Simulation summary

Al<sub>2</sub>In<sub>2</sub>HgCdO<sub>8</sub> in Pm, (001) plane strained biaxially by -0.8% / AM05 / E<sub>strained</sub> − E<sub>unstrained</sub> 1.091 meV/atom / mean in-plane normal stress in the tension-positive convention -1.767 GPa
Cr<sub>4</sub>NdP<sub>4</sub> in P4<sub>2</sub>/nmc / PBE / volume per atom 14.1 Å³ per atom
strontium dioxide (SrO<sub>2</sub>) in Cmcm / PBEsol / energy relative to the I4/mmm phase 23.90 meV/atom
Al<sub>5</sub>PAs<sub>4</sub> in R3m / revTPSS / calculated bandgap 1.40 eV
Ga<sub>3</sub>In<sub>2</sub>N<sub>5</sub> in R3m / PET-MAD-S 1.6 (machine-learned potential) / compression modulus 163 GPa
Sn<sub>2</sub>LaKO<sub>6</sub> in P4/mmm / r²SCAN+D3(BJ) (remark: doubtful) / directionally averaged hole effective mass (harmonic mean) 2.056 m_0
In2PAs in P-4m2, +1% uniaxial strain along [001] / HSE06 / calculated min. direct gap 0.671 eV
Zn<sub>2</sub>Hg<sub>2</sub>CdTe<sub>5</sub> in Imm2 / PBEsol / volume per atom 31.7 Å³ per atom
rock-salt lanthanum monoarsenide in Fm-3m, (001) plane strained biaxially by +3% / PBE / E<sub>strained</sub> − E<sub>unstrained</sub> 24.05 meV/atom / mean in-plane normal stress in the tension-positive convention 4.089 GPa
MnNi<sub>6</sub>S<sub>8</sub> in Fm-3m / r2SCAN / magnetic moment per atom 0.30 μB/atom
Ru<sub>3</sub>TiO<sub>8</sub> in Immm, (001) plane strained biaxially by -0.8% / PET-OMat-S (machine-learned potential) / volume per atom 10.6 Å³ per atom
NiVSi in F-43m / PBE / average DOS within approximately ±0.2 eV of the Fermi level 1.325 states/eV per atom / spin polarization near the Fermi level 83.51 % / maximum local spin moment 0.817 Bohr magnetons
CaFCl in F-43m / LDA / lowest optical phonon frequency at Γ (imaginary shown as negative) 134.3 cm^-1 / mean clamped-ion dielectric constant 2.873 / polarization-averaged long-wavelength refractive index 1.695 / birefringence (n<sub>e</sub> − n<sub>o</sub>) 0.000; vs experimental value: CaFCl (phase not stated): refractive index 1.635 (at 589 nm, least principal value)
AlRuLa<sub>2</sub>O<sub>6</sub> in I4/m / r2SCAN / average DOS within approximately ±0.2 eV of the Fermi level 0.379 states/eV per atom / spin polarization near the Fermi level -99.74 % / maximum local spin moment 0.761 Bohr magnetons
MoAg in R-3m / EAM (force field) / compression modulus 130 GPa
GaAuSSe in I2<sub>1</sub>2<sub>1</sub>2<sub>1</sub> / PBE / volume per atom 23.8 Å³ per atom
manganese monoxide (MnO) in P4<sub>2</sub>/mmc / PBEsol (remark: not the ground state) / volumetric mass density 5.461 g/cm^3 / mean nearest-neighbour distance 1.929 Å / lattice parameter a 2.938 Å / lattice parameter c 4.999 Å / average Mn-site bond length (4 nearest neighbors) 1.929 Å; vs experimental value: MnO (manganosite, Fm-3m): density 5.365 g/cm³ (from cell volume)
InGa3TeSe3 in P3m1, -1.5% biaxial strain in the (0001) plane / PBE+D3(BJ) / E<sub>strained</sub> − E<sub>unstrained</sub> 3.857 meV/atom / mean in-plane normal stress in the tension-positive convention -1.498 GPa
VNb<sub>4</sub>ZrN<sub>6</sub> in P3m1, pressure: 8 GPa / PBEsol / average DOS within approximately ±0.4 eV of the Fermi level 0.512 states/eV per atom
MgZnPI in P3m1 / PBE / volume per atom 29.4 Å³ per atom
W<sub>2</sub>SSe<sub>3</sub> in C2/m / PBE+D3(BJ) / volume per atom 19.2 Å³ per atom
Ti2CoNiSi2 in Amm2, -1.5% biaxial strain in the (010) plane / PBEsol / volume per atom 12.4 Å³ per atom
LaLuSc2O6 in I-42m / MACE-MPA-0 (machine-learned potential) / formation enthalpy -3.55 eV per atom
CdCaO<sub>2</sub> in P4/mmm / WC / electronic DOS g(E<sub>F</sub>) 0.101 states/eV per atom